Task: estimate the transition-state theory on ωB97M-V//r2SCAN+rVV10 result for the reaction O-Ni(acac)* + H2O → O-Ni(OH)* + Hacac (co-reactant's ligand exchange; following O-H* + Ni(acac)2 → O-Ni(acac)* + Hacac; the grafted Ni is bonded to one O and one OH of the surface) on α-cristobalite SiO$_2$(101) surface with a single-silanol density of 4.9 nm⁻² (surface supercell of 1.63 nm²) (remark: r2SCAN+rVV10 missed its lab check on barriers; the products lie above the transition state; the saddle may be that of another motion).
Answer: log10 k (s⁻¹) for barrier crossing from the adsorbed state, 300 °C -2.2 and log10 k (s⁻¹) for barrier crossing from the adsorbed state, 400 °C 0.0